DFT results

| compound | symmetry | functional | density of electronic states at εF [per eV per atom] |
|---|---|---|---|
| tetragonal Ba2NiO4 | I4/mmm | r2SCAN+U | 0.48 |
| hcp europium | P63/mmc | r2SCAN meta-GGA | 1.59 |